Calculated properties

At the SevenNet-l3i5 (machine-learned potential) level, Rb3SO4F (P-43m) shows a volume of 20.7 Å³ per atom.
According to PET-MAD-S 1.6 (machine-learned potential), RaBaSe2 (R-3m) has a volume of 38.2 Å³ per atom.
According to PET-OMAD-S+D3(BJ) (machine-learned potential), KNaCu2TeSe (C2/m) has a shear modulus (Hill average) of 27.95 GPa, a Young's modulus (Hill average) of 68.82 GPa, a highest zone-centre vibration of the computed cell of 231.2 cm⁻¹, an energy of mixing from KNaCu2Te2 and KNaCu2Se2 in the P-3m1 structure of 9.465 meV/atom, a Poisson's ratio (Hill average) of 0.231 and a longitudinal speed of sound in a polycrystal of 3.979 km/s.
At the mBEEF level, SrNbO3 (R-3c) (remark: doubtful: it includes the strain energy of another functional's geometry) shows an energy relative to the I4/mcm structure of 0.22 meV/atom.
At the GGA-PBEsol level, Sc3Al3PNO6 (Cm) (remark: doubtful: the cell and its end members may not have kept one structure) shows an energy of mixing from Sc3Al3N2O6 and Sc3Al3P2O6 in the C2/m structure of 29.21 meV/atom.
According to GGA-PBEsol, Mg2AuIn (P4/mmm) has a bulk modulus of 67 GPa.
At the GGA-PBEsol level, Ca3Lu4O9 (R32) shows an elastic constant C13 of 66.86 GPa, an elastic constant C33 of 252.1 GPa, an elastic constant C44 of 42.95 GPa, a Poisson's ratio (Hill average) of 0.313, a longitudinal speed of sound in a polycrystal of 5.425 km/s and a transverse speed of sound in a polycrystal of 2.830 km/s.
According to DFT-LDA, LiTaIrAl (F-43m) has a hole mass (harmonic mean over directions) of 0.249 m_e, a shear modulus (Hill average) of 109.0 GPa, a Young's modulus (Hill average) of 276.6 GPa, an elastic constant C11 of 290.6 GPa and an elastic constant C12 of 154.8 GPa.
At the r2SCAN meta-GGA level, Cu2InGaO4 (C2/m) shows a mean distance from the Ga site to its 6 nearest neighbours of 2.021 Å.
According to HSE06 hybrid DFT, RaAuSeF (P4/nmm) has a lowest optical phonon at the zone centre (negative if imaginary) of -55.27 cm⁻¹.
According to TPSS, NbRu5Al4 (P4/mmm) has a density of states within about 0.2 eV of the Fermi level of 0.622 states/eV per atom.
According to GGA-PBEsol, NbV3Au4Al4 (C2/m) (remark: not the ground state) has a volume of 15.5 Å³ per atom.
According to r2SCAN+rVV10, B2 titanium monoaluminide (Pm-3m) (remark: doubtful: it includes the strain energy of another functional's geometry) has an energy relative to the P4/mmm structure of 140.2 meV/atom.
At the PBEsol0 level, BaAl2S2Se2 (Cccm) shows a computed smallest direct gap of 5.024 eV.
According to r2SCAN meta-GGA, pyrochlore lutetium dititanate (Fd-3m) (+1% (001) biaxial strain, out-of-plane dimension fixed) has a lowest optical phonon at the zone centre (negative if imaginary) of -40.11 cm⁻¹, a mean electronic relative permittivity of 5.481, a long-wavelength refractive index (mean over directions) of 2.341 and a birefringence (extraordinary less ordinary index) of -0.009.
According to r2SCAN+D3(BJ)-ATM, Mg2ZnCdPt2O8 (Imm2) (remark: doubtful: it includes the strain energy of another functional's geometry) has an energy of mixing from MgZnPtO4 and MgCdPtO4 in the Imma structure of 12.85 meV/atom.
At the GGA-PBEsol level, SrCaLa4In2N2 (I4/mmm) (ε_[110] = +3.6%, uniaxial) shows a lowest optical phonon at the zone centre (negative if imaginary) of -66.13 cm⁻¹.
At the PET-OMAD-S (machine-learned potential) level, Cd2SnPbPAs3 (P1) shows a lowest optical phonon at the zone centre (negative if imaginary) of 43.81 cm⁻¹.
According to r2SCAN meta-GGA, Cs2SiP2 (Ibam) has a computed smallest direct gap of 1.960 eV.
According to HSE06 hybrid DFT, Cs2MnCl5Br (I4mm) (remark: without LO-TO splitting) has a top optical phonon of 347 cm⁻¹.
According to r2SCAN+D3(BJ), Sr2SeH2 (I4/mmm) (shear strain of +6.75% between the [110] and [001] directions) (remark: without LO-TO splitting) has a top optical phonon of 978 cm⁻¹.
At the GGA-PBEsol level, NaCdAsO4 (I-4) (on the lattice of NaZnAsO4) shows a static permittivity of 7.5.
According to HSE06 hybrid DFT, Zn3S2Te (Imm2) has a computed smallest direct gap of 2.205 eV.
At the LAK level, Ba2MgSe2I2 (I4/mmm) (using the Ba2MgS2I2 cell parameters) shows a computed smallest direct gap of 2.751 eV.
According to r2SCAN meta-GGA, Pt5In (P-62m) has an energy of formation of -0.23 eV per atom.
According to WC, Nb2RhSi2 (P4/mbm) (remark: doubtful: it includes the strain energy of another functional's geometry) has an energy of formation of -0.72 eV per atom.
According to MACE-MPA-0 (machine-learned potential), WNb4 (P-1) has a volume of 17.8 Å³ per atom.
At the r2SCAN meta-GGA level, CuAgHgSiTe4 (I-4) shows a volume of 29.7 Å³ per atom.
At the EAM (force field) level, B2 nickel monoaluminide (shear strain of +4.5% between the [110] and [001] directions) shows a lowest optical phonon at the zone centre (negative if imaginary) of 297.9 cm⁻¹.
At the GGA-PBEsol level, B19 MoRh shows a volume of 14.3 Å³ per atom.
According to r2SCAN+SOC, KScCdF6 (P312) (remark: doubtful) has a hole mass (harmonic mean over directions) of 6.772 m_e.
At the r2SCAN meta-GGA level, ordered Nb0.5Ta0.5C (R-3m) shows a resistivity from phonons at 300 K (in the basal plane) of 23.13 μΩ cm, a resistivity from phonons at 300 K (along c) of 26.23 μΩ cm, an electron-phonon coupling constant λ of 0.954 and an electrons' mean free path at 300 K of 3.414 nm.